Calculated properties

With SCAN+rVV10, we obtain for the (001) surface of TiNbSi4 (space group C2/m) (21.5 Å film) a work function Φ of 4.49 eV.
With BLYP, we obtain for neutral Pd_i in Ba5Pd2Bi (space group Fmmm) (32-atom cell, chemical potentials of the pure elements) (remark: doubtful: it includes the strain energy of another functional's geometry) a defect formation enthalpy ΔHf of -0.01 eV.
With r²SCAN+rVV10, we obtain for PtPd2Cu (space group Cmcm) (remark: doubtful: it includes the strain energy of another functional's geometry) a formation enthalpy of -0.06 eV per atom.
Calculations on a (0 0 1) slab of NiGe (space group P4/nmm) (19.2 Å slab) with DFT-r2SCAN yield an E_surf of 1.39 J m⁻².
With HSEsol, we obtain for TaTi3Mo2Pt2 (space group I4mm) an electronic density of states near the Fermi level (within about 0.4 eV) of 0.447 states/eV per atom and a ΔE_mix vs. P4/mmm Ti2MoPt and P4/mmm Ta2MoPt of -24.19 meV per atom.
Calculations on P_Se (site 2 of 2) in NbSe2 (space group P6_3/mmc) (1 in every 32 substituted) with rev-vdW-DF2 (remark: doubtful: the cells may differ in a second way, such as a distortion that only some of them made, so their differences needn't come from the stated change) yield an electronic density of states near the Fermi level (within about 0.4 eV) of 0.612 states/eV per atom.
Calculations on Mg8Ag6AlGa (space group I4/mmm) with DFT-r2SCAN yield an average volume per atom of 18.2 Å^3/atom.
Calculations on Nb4Cr3 (space group P6/mmm) with DFT-HSE06 yield a calculated Eg of 0.00 eV.
With HSE03, we obtain for Fe_Rh (next to 5 Pt and 7 Rh) in Rh7Pt5 (space group C2/m) (1 in every 21 substituted) an electronic density of states near the Fermi level (within about 0.4 eV) of 0.714 states/eV per atom, a spin polarization P close to the Fermi level of -25.90 %, a total spin magnetic moment of the cell of 39.13 Bohr magnetons and a maximum atom-resolved spin moment of 3.680 Bohr magnetons.
With r²SCAN+SOC, we obtain for a (1 0 1) slab of TaV5W4 (space group P4/mmm) (9.0 Å slab) an electronic density of states near the Fermi level (within about 0.2 eV) of 0.966 states/eV per atom.
With DFT-PBEsol, we obtain for Co4NiCu (space group P3m1) a lowest zone-center optical phonon frequency (negative if imaginary) of 73.43 1/cm.
Calculations on Hf4S3Se5 (space group Pm) with r²SCAN+D3(BJ) yield a lattice parameter a of 6.409 Å, a b-axis length of 3.701 Å and a unit cell dimension c of 12.17 Å.
With DFT-PBEsol, we obtain for PtCuBi2 (space group P-3m1) an electronic density of states near the Fermi level (within about 0.4 eV) of 0.416 states/eV per atom.
Calculations on Mo_Ti in TiPt7 (space group C2/m) (1 in every 4 substituted) with mBEEF yield an electronic density of states near the Fermi level (within about 0.4 eV) of 0.883 states/eV per atom.
Calculations on Ca2PdPt5Al4 (space group Cmmm) with DFT-r2SCAN yield a mean bond length at the Pd site for 8-fold coordination of 2.668 Å.
With N12, we obtain for Be_Si in eulytite (Bi4Si3O12) (1 in every 6 substituted) a total spin magnetic moment of the cell of 1.989 Bohr magnetons and a maximum atom-resolved spin moment of 0.164 Bohr magnetons.